DFT (r2SCAN) run on monoclinic BaGe7N10 in Pc, monoclinic finished: average volume per atom = 13.9 Å3/atom
DFT (r2SCAN) run on BaCa4Mg5 in P4/mmm finished: DOS(EF) = 0.77 per eV per atom